First-principles data

formula & symmetry & system & method & remark & result & expt. \\
\hline
Ge2Ga2Te5 & R3m & +0.75% biaxial strain in the (0001) plane & rev-vdW-DF2 & doubtful & DOS within ~0.2 eV of E$_{F}$ 0.298 states/eV per atom & - \\
BaSrNbTiO$_{6}$ & P4mm & (001) plane strained biaxially by +2.4% & rSCAN & - & DOS within ~0.2 eV of E$_{F}$ 0.220 states/eV per atom & - \\
rocksalt TiN & - & +1.5% [001] uniaxial strain & PBEsol & - & DOS within ~0.2 eV of E$_{F}$ 0.411 states/eV per atom; average Fermi velocity 7.178 10⁵ m/s; E$_{strain}$ 3.192 meV atom⁻¹; applied uniaxial stress (σ > 0 for tension) 7.827 GPa & - \\
Ti$_{4}$Si$_{3}$Ge & P2/m & at 10 gigapascals & LDA & - & DOS within ~0.2 eV of E$_{F}$ 0.530 states/eV per atom & - \\
Th$_{3}$Si$_{2}$ & P4/mbm & (100) plane strained biaxially by -2% & r2SCAN & - & DOS within ~0.2 eV of E$_{F}$ 0.738 states/eV per atom; E$_{strain}$ 11.49 meV atom⁻¹; average in-plane stress (tensile positive) -3.781 GPa & - \\
Fe$_{3}$GaN & Pm-3m & - & LDA & - & DOS within ~0.2 eV of E$_{F}$ 1.065 states/eV per atom & - \\
WHfS$_{2}$Te$_{2}$ & P-6m2 & (0001) plane strained biaxially by -3% & rev-vdW-DF2 & - & DOS within ~0.2 eV of E$_{F}$ 0.535 states/eV per atom; E$_{strain}$ 25.09 meV atom⁻¹ & - \\
W$_{3}$Nb$_{4}$ & R-3m & fixed W$_{3}$Mo$_{4}$ cell & AM05 & - & DOS within ~0.2 eV of E$_{F}$ 0.915 states/eV per atom & - \\
CaMn$_{2}$S$_{3}$ & P-3m1 & - & PBE+D2 & - & DOS within ~0.2 eV of E$_{F}$ 0.304 states/eV per atom; DOS spin polarization near E$_{F}$ 37.01 %; largest local spin magnetic moment μ$_{spin}$ 4.216 μB & - \\
VNbO$_{4}$ & Cmmm & - & SCAN & - & DOS within ~0.2 eV of E$_{F}$ 0.385 states/eV per atom; DOS spin polarization near E$_{F}$ 83.15 %; largest local spin magnetic moment μ$_{spin}$ 1.650 μB & - \\
SnBi & I-4m2 & - & PBEsol & - & DOS within ~0.2 eV of E$_{F}$ 0.541 states/eV per atom; average Fermi velocity 10.53 10⁵ m/s & - \\
LaFeO$_{3}$ & R-3c & - & WC & - & DOS within ~0.2 eV of E$_{F}$ 0.510 states/eV per atom; DOS spin polarization near E$_{F}$ -65.69 %; largest local spin magnetic moment μ$_{spin}$ 2.483 μB & LaFeO3 (Pnma): ordered moment = 4.6 μB (for Fe) \\
NiAg$_{2}$Al$_{5}$ & Pmm2 & +2.4% biaxial strain in (001), no Poisson relaxation & r2SCAN & - & DOS within ~0.2 eV of E$_{F}$ 0.318 states/eV per atom & - \\
MgBNi$_{3}$ & Pm-3m & - & revTPSS & - & DOS within ~0.2 eV of E$_{F}$ 0.740 states/eV per atom & - \\
WMo & Cmmm & - & rSCAN & - & DOS within ~0.2 eV of E$_{F}$ 0.501 states/eV per atom; average Fermi velocity 8.145 10⁵ m/s & - \\
SrTaTe3 & P63/mmc & on the lattice of BaTaTe3 & PBEsol & - & DOS within ~0.2 eV of E$_{F}$ 0.440 states/eV per atom & - \\
Cd$_{4}$Sb$_{2}$Se & P-6m2 & - & PBEsol & - & DOS within ~0.2 eV of E$_{F}$ 0.159 states/eV per atom & - \\
Ni$_{4}$FeRu$_{3}$ & R-3m & - & PBEsol & - & DOS within ~0.2 eV of E$_{F}$ 1.453 states/eV per atom; DOS spin polarization near E$_{F}$ -16.08 %; largest local spin magnetic moment μ$_{spin}$ 2.570 μB & - \\
Hf5MoC4 & P-3m1 & at 8 GPa & LAK & - & DOS within ~0.2 eV of E$_{F}$ 0.327 states/eV per atom & - \\
TmSb & P6$_{3}$/mmc & - & PBE & doubtful: the average over energy may be far from the value at the Fermi level itself, and can even change the other way & DOS within ~0.2 eV of E$_{F}$ 3.991 states/eV per atom & - \\
TaVS5 & Pm & - & PBE & - & DOS within ~0.2 eV of E$_{F}$ 0.622 states/eV per atom; DOS spin polarization near E$_{F}$ 26.20 %; largest local spin magnetic moment μ$_{spin}$ 0.315 μB & - \\
AuAgPd$_{2}$In$_{2}$ & P-6m2 & - & PBE & doubtful & DOS within ~0.2 eV of E$_{F}$ 0.371 states/eV per atom & - \\
Cr$_{4}$ZnSiC$_{2}$ & P-6m2 & (0001) plane strained biaxially by +0.8% & PBE & - & DOS within ~0.2 eV of E$_{F}$ 0.693 states/eV per atom & - \\
V$_{2}$GeSn & P3m1 & - & revTPSS & - & DOS within ~0.2 eV of E$_{F}$ 1.055 states/eV per atom; average Fermi velocity 3.102 10⁵ m/s & - \\